splitting by OH⁻ dissolved in water of the Si-Si bond between adjacent SiH2 units of the ring SiH2(SiH2)5 (a cluster standing in for amorphous silicon), 3 additional explicit water molecules, 1 M etchant, associative mechanism / ωB97M-V/C-PCM//B3LYP-D4 (remark: this method missed its lab check) / Gibbs free energy barrier at 25 °C (largest rise from the reactants or any preceding minimum): 46.2 kJ mol⁻¹ / log10 of the reaction rate per bond in 1/s from the Eyring equation at 25 °C with 1 M etchant: 4.7
H2O adsorbed on hydroxylated m-ZrO2(-111), 4.5 bridging OH nm⁻², associative (non-dissociative) adsorption at 0.75 nm⁻² / r2SCAN+rVV10 (remark: a bond of the surface opens) / sum of the net atomic Bader charges over the adsorbate: 0.01 e / ΔE_vac on adsorption: -0.03 eV
InGaZnO4 (amorphous), Zn atom (bonded to 4 O at 1.94 to 2.07 Å), non-defective cell, melt-quench realization 5 / HSE06 on r2SCAN geometries (remark: such values missed their lab check; a learned potential made the glass) / ⁶⁷Zn quadrupole coupling constant (C_Q): 19.5 MHz
Ga–N bond cleavage in Ga(OH)2(H2O)-NHGa(OH)2(H2O) (a cluster model of GaN) by HF in aqueous solution, extra explicit waters: 3, etchant: 1 M, path: new group binds to the metal first / ωB97M-V/C-PCM//B3LYP-D4 (remark: this method missed its lab check; the metal has fewer neighbors than in many solids, so may react far more easily than its film; the metal may hold too few waters; ωB97M-V's barriers on metals are below measured ones; forms with a further bridge, which can be much lower, were left out) / Gibbs free energy barrier at 25 °C (largest rise from the reactants or any preceding minimum): 36.1 kJ mol⁻¹ / log10 of the reaction rate per bond in 1/s from the Eyring equation at 25 °C with 1 M etchant: 6.5
β-silicon nitride, carbon on the silicon site (C_Si), charge-state-specific ground-state geometry / DD-r2SCAN (remark: the supercell may bias an open shell's anisotropy; not checked against measurements) / dE_f/dε_∥ ((001) biaxial strain, tension positive, charge state +1, EF = E_VBM): -66 meV/% / dE_f/dε for uniaxial stress ∥ [100] (ε > 0 in tension, q = +1, EF = E_VBM, min. over orientations): -76 meV/% / max ∂E_form/∂ε for [100] uniaxial stress, tension positive, maximum taken over orientations, charge state q = +1, εF = VBM: 76 meV/%
loss of one Br atom from adsorbed SiBrCl3 to the surface, forming SiCl3* and Br*, on Si-terminated WSi2(112) in the tetragonal phase / rev-vdW-DF2 (remark: this method missed its lab check) / activation energy from the adsorbed reactant: 0.39 eV / transition-state level on the energy profile, with the gas-phase reactant as zero: -0.06 eV
an isolated pair of neutral Rb and Tc atoms, lowest electronic state found, head-on collision, by centre-of-mass energy / scalar-relativistic ωB97M-V (remark: not checked against measurements) / distance of closest approach r0 at E = 1 eV: 2.236 Å / distance of closest approach r0 at E = 3 eV: 1.949 Å / distance of closest approach r0 at E = 10 eV: 1.687 Å / distance of closest approach r0 at E = 30 eV: 1.438 Å / distance of closest approach r0 at E = 100 eV: 1.151 Å / distance of closest approach r0 at E = 300 eV: 0.906 Å
thermal ALD cycle Rh(CH2CHCH2)(CO)2 → purge → AlI3 → purge → H2 → purge for RhAl on the Al/Rh-terminated (110) surface of RhAl, doses: 10 Pa for 2 s then 100 Pa for 10 s then 100 Pa for 10 s, with 5 s purges / a mean-field microkinetic model on r2SCAN+rVV10//rev-vdW-DF2 (worse than guessing on published processes) (remark: this model missed its lab check; the model has no sink for the precursor's carbon, so any that stays limits growth) / ALD window lower temperature limit, 50–400 °C scan: 250 °C
the gas-phase dissociation ReOCl3⁺ → ReOCl2 + Cl⁺ / ωB97M-V//ωB97X-D3(BJ) (remark: not checked against measurements) / dissociation energy at 0 K: 6.98 eV
gaseous GeCl2(C2H4), name: dichloro(ethylene)germanium / ωB97M-V//ωB97X-D3(BJ) / cation relaxation energy (E_relaxed − E_neutral geometry): -0.67 eV / negative-ion energy change on relaxing from the neutral's geometry: -0.89 eV
gas-phase ion-pair formation e⁻ + Hf(SiH3)(OMe)3 → Hf(SiH3)(OMe)2⁺ + OCH3⁻ + e⁻ / r2SCAN-D4//ωB97X-D3(BJ) (remark: not checked against measurements) / thermochemical threshold at 0 K: 9.90 eV
V_In–H complex near the a-Al2O3/bixbyite In2O3(001) interface, in bixbyite In2O3, 3.7 Å from interface 1 / DFT-r2SCAN (remark: one site in one model; not checked against measurements) / dissociation energy for release of a free H atom, defect charge q = 0 in both initial and final states: 4.57 eV / dissociation energy for release of a free H atom, defect charge q = -1 in both initial and final states: 5.57 eV / dissociation energy for release of a free H atom, defect charge q = -2 in both initial and final states: 5.60 eV / H binding energy (relative to the isolated atom, positive means bound) with the electron chemical potential at the VBM of In2O3 (bixbyite): 5.51 eV / H binding energy Eb (free-atom reference, positive if bound, EF at bixbyite In2O3 midgap): 5.27 eV / binding energy relative to an isolated H atom with the Fermi level at the conduction band minimum of bixbyite In2O3 (positive = bound): 5.06 eV
gaseous YHEt2, name: diethylhydridoyttrium / binary-encounter-Bethe (BEB) theory on Hartree-Fock orbitals with an ωB97M-V threshold (remark: not checked against measurements; Hartree-Fock's electronic state may differ from DFT's) / 70 eV total electron ionisation (EI) cross-section: 17.1 Å² / 100 eV total electron ionisation (EI) cross-section: 16.3 Å² / 200 eV total electron ionisation (EI) cross-section: 12.6 Å² / 500 eV total electron ionisation (EI) cross-section: 7.26 Å² / 1000 eV total electron ionisation (EI) cross-section: 4.37 Å²
Nb5Cu4Si4 (space group I4/m), r2SCAN structure / r2SCAN with spin–orbit coupling + Boltzmann transport with a constant mean free path (remark: not checked against measurements) / transverse orbital magnetoresistance ratio averaged over three axes for field times mean free path of 100 T nm: 2.4 % / transverse orbital magnetoresistance ratio averaged over three axes for field times mean free path of 1000 T nm: 58 % / longitudinal orbital MR ratio [ρ(B) − ρ(0)]/ρ(0) at Bℓ = 100 T nm, three-axis mean: 1.2 % / longitudinal orbital MR ratio [ρ(B) − ρ(0)]/ρ(0) at Bℓ = 1000 T nm, three-axis mean: 27 %
Li5Ni3N3 (space group P-62m, no. 189), (10-10) surface orientation, [0001] transport direction, no grain boundaries, purely diffuse surface scattering / r2SCAN + a Boltzmann size-effect model (remark: not checked against measurements; its bulk resistivity comes from a calculation that missed its lab check) / 295 K resistivity of a 5 nm-thick film: 1.56 micro-ohm cm / 295 K resistivity of a 10 nm-thick film: 1.27 micro-ohm cm / 295 K resistivity of a 20 nm-thick film: 1.11 micro-ohm cm
reaction [Cu(H2O)4]⁺ + C2H3N4⁻ ⇌ [Cu(C2H4N4)(OH)] + 3 H2O in aqueous solution, ligand, in any protonation state: 3-amino-1,2,4-triazole / r2SCAN-D4/SMD//B3LYP-D4 with no outer waters (remark: the same calculation in ωB97M-V/SMD missed its lab check; the method's mean absolute error on like measurements is 8.8 log units) / log10 of the complex formation constant at 25 °C: 19.5